We ran rigid-ion Morse (force field) on Ba<sub>4</sub>Ti<sub>3</sub>SnO<sub>12</sub> (R3m) (remark: doubtful) and found that its ΔE<sub>mix</sub> vs. R3m BaTiO<sub>3</sub> and R3m BaSnO<sub>3</sub> is -2.031 meV per atom.